At the RPBE on rescaled r²SCAN geometries level, the Nᵢ defect in cubic RuTi (Pm-3m) (in equilibrium with NH₃ and H₂ at 1 bar each, compound phases excluded) (remark: not checked against measurements) shows a log10 of the solubility in N atoms per host atom (100 °C) of -8.1 and a log10 of the solubility in N atoms per host atom (400 °C) of -3.8. According to r²SCAN on HSE06 geometries, Mg on Ga's site next to Mg on Ga's site in beta-Ga2O3 (C2/m) (charge 0, spin 1, on the Ga site with 4 O at a mean 1.84 Å and the Ga site with 6 O at a mean 2.00 Å, about C1 symmetry, nucleus: Mg with 4 O at 1.87 to 1.99 Å, part of the defect, 1.97 Å from the atom with the most spin) (remark: the isotropic part lacks core polarization) has an isotropic ²⁵Mg hyperfine coupling a of 2.84 MHz and an axial ²⁵Mg hyperfine coupling b (A∥ = a + 2b) of 0.10 MHz. At the rev-vdW-DF2 level, the CF₃C(O)₂CC(CF₃)O* fragmentation step giving CC(CF₃)O* + CF₃C(O)O* on an Ir(100) slab (remark: not checked against measurements) shows a reaction energy (each species adsorbed separately) of -0.62 eV. At the r²SCAN-D4/SMD//B3LYP-D4 level, Al–P bond oxidation in AlCl₂(H₂O)-PH₂ (AlP cluster model) by aqueous H₂O₂ (3 more waters included explicitly, 1 mol dm⁻³ etchant, oxidation proceeds stepwise) (remark: this method missed its lab check; the change with temperature is unreliable; the metal has fewer neighbors than in many solids, so may react far more easily than its film; the metal may hold too few waters; ωB97M-V's barriers on metals are below measured ones) shows a log10 of the Eyring rate per bond in s⁻¹ (80 °C, 1 mol/L of etchant) of 7.5.